First-principles data

DFT (LDA) gives MoCoNi2Si5 in Imm2, No. 44 a calculated VBM–CBM gap of 0.00 eV.

DFT-r2SCAN predicts that Si5GeP8 in Cc (remark: doubtful: it includes the strain energy of another functional's geometry) has a formation energy of 0.00 eV atom⁻¹.